crystal, symmetry, theory, "ε″ (interband, 3 eV)", "ε″ (interband, 5 eV)"
Pd5Bi6 intermetallic, No. 71, DFT-r2SCAN, 13, 8.8